{"formula": "Ba2TiSnO6", "sg": "No. 25", "case": "point defect F_O (site 5 of 5), on 1 of 24 sublattice sites", "xc": "PBE", "substitution energy [eV]": -0.46}
{"formula": "NaPtInPb", "sg": "F-43m", "xc": "PBE", "remark": "doubtful: it includes the strain energy of another functional's geometry", "formation energy [eV/atom]": -0.16}